Calculations on Sn on In's site at the P core of the 30° Shockley partial in InP in F-43m (Burgers vector 1/6⟨112⟩, line along ⟨110⟩, glide plane (111), core structure: glide set, with its core atoms paired along the line, one defect per 16.7 Å of line) with HSE06 on r2SCAN geometries (remark: not checked against measurements) yield a lowest-formation-energy charge state in the dislocation core, E$_{F}$ at midgap of 1 e and a most stable charge state in the bulk with the Fermi level at mid-gap of 1 e. Calculations on an O atom (bonded to 2 In and 2 Zn; 2.78 Å from the defect) at an O vacancy holding one H (charge -1; as H on metal; the missing O was bonded to 1 In and 3 Zn; nearest metals Zn at 1.7 Å, In at 1.8 Å, Zn at 2.2 Å, Zn at 2.5 Å and Zn at 3.5 Å) in amorphous indium gallium zinc oxide with an atomic ratio of In:Ga:Zn = 1:1:2 with r2SCAN meta-GGA (remark: such values missed their lab check; a learned potential made the glass; it may ionize in a larger cell; metals trap two of the electrons, and in HSE06 such forms are almost never as stable as charge +1) yield a ¹⁷O NMR quadrupolar coupling parameter C_Q of -2.91 MHz and an electric field gradient asymmetry parameter of 0.73. Calculations on a C atom (bonded to H and 2 C, and to Ga of the surface) of intact adsorbed acetylacetone (enol) on bare β-Ga$_{2}$O$_{3}$ (010) surface (adsorption density 0.73 nm⁻²) with HSE06 ΔSCF on r2SCAN+rVV10 geometries (remark: its lab check passed, but had no case like this; the surface is metastable, as it has a lower form; at best metastable, as a reacted form is lower; a bond of the surface opens) yield a BE(C 1s) relative to E$_{vac}$ of the surface prior to adsorption (single-line experimental calibration) of 290.02 eV. With ωB97M-V/SMD//B3LYP-D4, we obtain for the Ga$_{2}$O$_{3}$ cluster model GaCl$_{2}$(H$_{2}$O)-OGa(OH)$_{2}$(H$_{2}$O) in the intermediate state of its Ga–O bond-breaking reaction with HCl in water (3 further explicit waters, etchant at 1 mol/L, its parts already together, a path on which the metal first binds the new group; at this point: with the bond whole and a new group other than water on the metal) a Wiberg index of the scissile Ga–O bond to the leaving group of 0.51, a charge of the central Ga in Knizia's intrinsic atomic orbital scheme of 0.91 e and an IAO partial charge of the leaving oxygen atom of -0.83 e. Calculations on an O vacancy with added H near the interface of amorphous Al2O3 on amorphous InGaZnO4 (1.2 Å into the amorphous Al2O3 from interface 1) with HSE06 hybrid DFT (remark: one site in one model; the defect moves or rebonds away from this site; a lower structure may be missing; the passivant doesn't stay bonded at the defect; includes a wider rearrangement of the stack; its depth differs with its charge; not checked against measurements) yield an E$_{b}$(H) referenced to H interstitial 5.2 Å inside a-Al$_{2}$O$_{3}$, bound > 0, E$_{F}$ = E$_{V}$ of a-InGaZnO$_{4}$ of 0.18 eV, a H binding energy relative to interstitial H 5.2 Å into a-Al$_{2}$O$_{3}$, positive if bound, E$_{F}$ at midgap of a-InGaZnO$_{4}$ of 0.18 eV and a binding energy relative to interstitial H 5.2 Å into amorphous Al$_{2}$O$_{3}$, bound positive, Fermi level at the amorphous InGaZnO$_{4}$ conduction band edge of 0.18 eV. Calculations on Zn on Ga's site next to a vacancy of As in zinc-blende GaAs in F-43m (charge -1, spin 1/2, about Cs symmetry, nucleus: Ga with 4 As at 2.45 to 2.46 Å, 4.14 Å from the atom with the most spin, mean of 2 alike) with PBEsol on HSE06 geometries (remark: this charge is never the stable one) yield a ∫(ρ↑ − ρ↓) dV over the atom's Voronoi cell of 0.027 electrons. Calculations on an In atom (bonded to 5 O; 3.82 Å from the defect) at an O vacancy holding one H (charge +1; as H on metal; the missing O was bonded to 3 In and 1 Ga; nearest metals Ga at 1.9 Å, In at 2.1 Å, In at 2.3 Å, In at 2.7 Å and In at 3.6 Å) in amorphous In-Ga oxide (In:Ga = 1:2) with r2SCAN meta-GGA (remark: not checked against measurements; a learned potential made the glass; without the cell's charged background, about 0.2 eV higher per unit of positive charge; with the core hole its sign may differ) yield an In 1s binding energy shift in the initial-state approximation, relative to the In mean in the pristine film of 0.16 eV and an In 1s BE shift (initial state only, same atom, defective minus pristine) of 0.03 eV. Calculations on $\mathrm{Br_{i}}$ diffusion in HfN in Fm$\bar{3}$m (Br_N at rest (N ejected), p(HBr) = p(H$_{2}$) = 1 bar, infinite dilution, compound formation suppressed) with r2SCAN + harmonic transition-state theory (remark: not checked against measurements; the small cell strains the interstitial, raising its energy; the small cell strains the saddle, raising its energy) yield a log10 permeability in atoms/(m·s) at 100 °C of -163.7, a log10 permeability in atoms/(m·s) at 400 °C of -83.3 and a log10 permeability in atoms/(m·s) at 800 °C of -46.0.